According to r2SCAN, an O atom (bonded to 2 In and 2 Zn; 3.88 Å from the defect) at an O vacancy holding one H (charge -1; as H on metal; the missing O was bonded to 1 In and 3 Zn; nearest metals In at 1.7 Å, Zn at 1.9 Å, Zn at 2.0 Å, Zn at 2.2 Å and Zn at 3.1 Å) in indium zinc oxide (amorphous, 1 In per 3 Zn) (remark: such values missed their lab check; a learned potential made the glass; it may ionize in a larger cell; metals trap two of the electrons, and in HSE06 such forms are almost never as stable as charge +1) has a ¹⁷O NMR quadrupolar coupling parameter C_Q of -2.02 MHz and an asymmetry η_Q of the quadrupole coupling tensor of 0.79.

At the r2SCAN level, an O atom (bonded to 2 Ga and 1 Zn; 3.42 Å from the defect) at interstitial H (charge +1; as a hydroxyl; nearest metals Ga at 2.4 Å, Zn at 2.6 Å, Ga at 2.7 Å, Ga at 3.3 Å and In at 3.4 Å) in amorphous oxide with a metal composition of In:Ga:Zn = 1:2:1 (remark: such values missed their lab check; a learned potential made the glass) shows a ¹⁷O NMR quadrupolar coupling parameter C_Q of 4.85 MHz and an asymmetry η_Q of the quadrupole coupling tensor of 0.09.

At the HSE06 on r2SCAN geometries level, an O atom (bonded to 2 Ga and 1 Zn at 1.84 to 1.99 Å) in amorphous Ga-Zn oxide (Ga:Zn = 5:1) (defect-free, quenched sample 4) (remark: such values missed their lab check; a learned potential made the glass) shows a ¹⁷O NMR quadrupolar coupling parameter C_Q of 6.30 MHz.

According to HSE06 on r2SCAN geometries, an O atom (bonded to 2 In and 2 Zn; 2.68 Å from the defect) at interstitial H (charge -1; as H on metal; nearest metals In at 1.9 Å, In at 2.0 Å, In at 2.6 Å, In at 3.2 Å and In at 3.5 Å) in indium zinc oxide (amorphous, 1 In per 1 Zn) (remark: such values missed their lab check; a learned potential made the glass; usually not the lowest form at this charge) has a ¹⁷O NMR quadrupolar coupling parameter C_Q of 2.92 MHz.

At the HSE06 on r2SCAN geometries level, an O atom (bonded to 2 In and 1 Ga; 3.01 Å from the defect) at interstitial H (charge -1; as H on metal; nearest metals In at 1.9 Å, In at 1.9 Å, Ga at 2.6 Å, In at 3.2 Å and Ga at 3.3 Å) in indium gallium oxide (amorphous, 2 In per 1 Ga) (remark: such values missed their lab check; a learned potential made the glass; usually not the lowest form at this charge; includes a lasting rearrangement of the glass) shows a ¹⁷O NMR quadrupolar coupling parameter C_Q of 5.62 MHz.

According to HSE06 on r2SCAN geometries, an O atom (bonded to 3 In and 1 Ga at 1.98 to 2.28 Å) in amorphous In-Ga oxide (In:Ga = 3:1) (defect-free, quenched sample 5) (remark: such values missed their lab check; a learned potential made the glass; the sign means little, as η is near 1) has a ¹⁷O NMR quadrupolar coupling parameter C_Q of -1.66 MHz.

According to HSE06 on r2SCAN geometries, an O atom (bonded to 4 In at 2.12 to 2.38 Å) in indium zinc oxide (amorphous, 5 In per 1 Zn) (pristine, quenched model 6) (remark: such values missed their lab check; a learned potential made the glass) has a ¹⁷O NMR quadrupolar coupling parameter C_Q of -2.21 MHz.

At the LAK on r2SCAN geometries level, an O atom (bonded to 4 Ga; 3.88 Å from the defect) at interstitial H (charge -1; as H on metal; nearest metals Ga at 1.7 Å, Ga at 1.9 Å, In at 3.3 Å, Ga at 3.4 Å and Ga at 3.4 Å) in indium gallium oxide (amorphous, 1 In per 2 Ga) (remark: such values missed their lab check; a learned potential made the glass; usually not the lowest form at this charge) shows a ¹⁷O NMR quadrupolar coupling parameter C_Q of 2.77 MHz.